At the LDA level, ScCo4Al8 [I4/mmm] shows a density of states N(E) averaged over approximately EF ± 0.4 eV of 0.655 states/eV per atom.
According to PET-OMAD-S (machine-learned potential), CdTiBi2 [R3m] has a second-order elastic constant C44 of 13.41 GPa, a Hill-averaged Poisson ratio of 0.423, a polycrystalline P-wave velocity of 2.491 km/s, a shear sound speed (polycrystalline) of 0.908 km/s and a Debye temperature (elastic) of 101.4 K.